Simulation summary

In2GaAlAsP3 (Cm, #8) / GFN1-xTB (tight binding) / θD from elastic constants: 299.1 K
Ni2HfTiO6 (R3, #146) / CHGNet 0.3.0 (machine-learned potential) / θD from elastic constants: 425.0 K
Sr4Li4Al3Sn (P3m1, #156) / SevenNet-l3i5 (machine-learned potential) / θD from elastic constants: 232.2 K
Sr3MgSe4 (Pm-3m, #221) / PET-OMAD-S (machine-learned potential) / θD from elastic constants: 272.2 K
In2AlPSb2 (Cm) / PET-OMAD-S (machine-learned potential) / θD from elastic constants: 233.7 K
GeSiAs2O (Cc, #9) / GGA-PBEsol / θD from elastic constants: 288.6 K
FeCoTi2 (Fm-3m) / PET-OMat-S (machine-learned potential) / θD from elastic constants: 441.4 K
CuSn4 (Ccce, #68) / GGA-PBEsol / θD from elastic constants: 178.2 K
In4GaP4As (Cm, #8) / PET-OMat-S+D3(BJ) (machine-learned potential) / θD from elastic constants: 293.2 K
CuAu-I-type GaSb0.5As0.5 / DFT-LDA / θD from elastic constants: 292.7 K
Si3Ge2Sn (Imm2, #44) / PET-MAD-S 1.6 (machine-learned potential) / θD from elastic constants: 362.9 K
Hf2CN (P4/mmm, #123) / GGA-PBE / θD from elastic constants: 556.6 K
SnSeS (Imma, #74) / r2SCAN meta-GGA / θD from elastic constants: 258.2 K
Pb3S2Se (Immm, #71) / GGA-PBEsol / θD from elastic constants: 221.0 K
Zn4SO3 (P-43m, #215) / GGA-PBE / θD from elastic constants: 379.5 K
ordered In0.5Al0.5P (Cm, #8) / GFN1-xTB (tight binding) / θD from elastic constants: 338.4 K
Ti7CrCN3 (C2, #5) / GFN1-xTB (tight binding) / θD from elastic constants: 584.1 K
In3As2P (Cmc21) / GGA-PBEsol / θD from elastic constants: 249.2 K
lithium gallium sulfide (I-42d, #122) / GGA-PBE / θD from elastic constants: 335.9 K
Ta2MoCN2 (Amm2, #38) / GGA-PBEsol / θD from elastic constants: 572.9 K
ordered CdTe0.5Se0.5 (P-4m2, #115) / bond-order (force field) / θD from elastic constants: 190.8 K
Ta5NbC3 (Cm) / MACE-MPA-0 (machine-learned potential) / θD from elastic constants: 398.6 K
BaSrHf2O6 (Amm2, #38) / GGA-PBEsol / θD from elastic constants: 473.1 K
CdBiS2I (C2/m, #12) / MACE-MPA-0 (machine-learned potential) / θD from elastic constants: 165.4 K
ordered InP0.5Sb0.5 (P3m1, #156) / GGA-PBEsol / θD from elastic constants: 223.3 K
Ba2SeS (P4/mmm) / PET-OMat-S (machine-learned potential) / θD from elastic constants: 223.5 K
Li2TaNbO6 (R3) / CHGNet 0.3.0 (machine-learned potential) / θD from elastic constants: 442.8 K
In4Si3GeO14 (R-3m) / SevenNet-0+D3(BJ) (machine-learned potential) / θD from elastic constants: 567.0 K
GaAl2InO6 (R3, #146) / SevenNet-l3i5 (machine-learned potential) / θD from elastic constants: 628.7 K
Mg4AsBrCl4 (Amm2) / r2SCAN meta-GGA / θD from elastic constants: 240.8 K
ordered CdSe0.25S0.75 (P-43m, #215) / MACE-MPA-0 (machine-learned potential) / θD from elastic constants: 190.2 K
Cd3HgZn4Se8 (R3m, #160) / Stillinger-Weber (force field) / θD from elastic constants: 247.4 K